## Nb5S4 (I4/m), (120) surface
DFT (r2SCAN) results
remark: perhaps lowered by a distortion
surface formation energy: 1.06 J m-2

## AgCuZnSnTe4 (I-4), (101) surface
DFT (r2SCAN) results
surface formation energy: 0.34 J m-2

## In₂AsTe₃ (Immm), (013)-oriented surface
RPBE results
remark: perhaps lowered by a distortion
surface formation energy: 0.00 J m-2

## AlFeV₆ (Pm3̄), (111)-oriented surface
DFT (r2SCAN) results
surface formation energy: 2.71 J m-2

## SnCd₂Gd (P4/mmm), (113)-oriented surface
DFT (r2SCAN) results
surface formation energy: 0.83 J m-2

## V₂Nb (Fd3̄m), (100)-oriented surface
DFT (r2SCAN) results
surface formation energy: 2.77 J m-2

## NiZr₂Ge₂ (C2/m), (101̄)-oriented surface, spin-paired calculation
DFT (r2SCAN) results
surface formation energy: 1.92 J m-2

## ZrHfPb₂O₆ (Cm), (201)-oriented surface
DFT (r2SCAN) results
surface formation energy: 1.20 J m-2

## Co₄Cr (I4/m), (121)-oriented surface
DFT (r2SCAN) results
surface formation energy: 2.19 J m-2

## Dy2Fe12Al5 (R3m), (0001) surface
DFT (r2SCAN) results
surface formation energy: 1.88 J m-2

## GaTaFe₂ (Fm3̄m), (210)-oriented surface
DFT (r2SCAN) results
surface formation energy: 2.43 J m-2

## PtCaSi₃ (I4mm), (101)-oriented surface
DFT (r2SCAN) results
surface formation energy: 1.08 J m-2

## Sn₆Fe₆Tm (P6/mmm), (101̄0)-oriented surface
DFT (r2SCAN) results
surface formation energy: 1.05 J m-2

## BiPtTi₆ (Pm3̄), (100)-oriented surface
DFT (r2SCAN) results
surface formation energy: 1.66 J m-2

## Al₂GaP₃ (Cc), (331̄)-oriented surface
r2SCAN+rVV10 results
surface formation energy: 1.13 J m-2

## cubic titanium disulfide (Fd3̄m), (110)-oriented surface
DFT (r2SCAN) results
surface formation energy: 0.58 J m-2

## PbNiY (P6₃mc), (0001)-oriented surface, spin-paired calculation
DFT (r2SCAN) results
surface formation energy: 1.18 J m-2

## Al₁₃Ir₄ (C2/m), (111)-oriented surface
DFT (r2SCAN) results
surface formation energy: 1.44 J m-2

## hexagonal diamond silicon (P6₃/mmc), (101̄0)-oriented surface
DFT (r2SCAN) results
surface formation energy: 1.36 J m-2
expt.: Si (Fd-3m): surface energy = 1.23 J/m² ({111} implied)

## Heusler InZrAu₂, (110)-oriented surface
DFT (PBEsol) results
surface formation energy: 1.22 J m-2

## Y3Ge5 (Fdd2), (031) surface
DFT (r2SCAN) results
surface formation energy: 0.85 J m-2

## ReNbSi (P6̄2m), (202̄1)-oriented surface
DFT (r2SCAN) results
surface formation energy: 2.36 J m-2

## SnTi₃O (Cmcm), (131)-oriented surface
DFT (r2SCAN) results
surface formation energy: 1.44 J m-2

## Co₆Ge₂Si (Amm2), (111)-oriented surface
DFT (r2SCAN) results
surface formation energy: 1.62 J m-2

## Ni₃Si₂ (Cmcm), (100)-oriented surface, spin-paired calculation
DFT (r2SCAN) results
surface formation energy: 1.81 J m-2

## AlPt₃Ni₁₂ (P4/mmm), (112)-oriented surface
DFT (r2SCAN) results
surface formation energy: 2.17 J m-2

## Ag₇Ba₈LiTe₈F₈ (I4̄m2), (100)-oriented surface
r2SCAN+rVV10 results
surface formation energy: 0.73 J m-2

## Rh₃Mn (Pm3̄m), (221)-oriented surface
r2SCAN+rVV10 results
surface formation energy: 2.63 J m-2

## In₂Zn₂O₅ (R3m), (112̄0)-oriented surface
DFT (r2SCAN) results
surface formation energy: 0.94 J m-2

## Sb₃Se₄ (C2/m), (111̄)-oriented surface
r2SCAN+D4 results
surface formation energy: 0.16 J m-2

## ThK₂Te₃ (C2/m), (131)-oriented surface
DFT (r2SCAN) results
surface formation energy: 0.29 J m-2

## SnTi₂CaO₆ (Amm2), (100)-oriented surface
DFT (PBEsol) results
surface formation energy: 0.90 J m-2